Simulation summary

copper(I) tetrabromoaluminate (CuAlBr4) (P-42c), hydrogen in an interstitial position (H_i) | DFT-HSE06 | (+/0) charge transition level above the VBM: 1.36 eV | (+/0) charge transition level below the CBM: 2.62 eV | (0/−) charge transition level above the VBM: 1.76 eV | (0/−) charge transition level below the CBM: 2.23 eV
K3P6N11 (P4_132), oxygen replacing nitrogen (ON), Wyckoff position 12d at (0.12, 0.2, 0.45) | DFT-HSE06 | (+/−) charge transition level above the VBM: 3.62 eV | (+/−) charge transition level below the CBM: 1.78 eV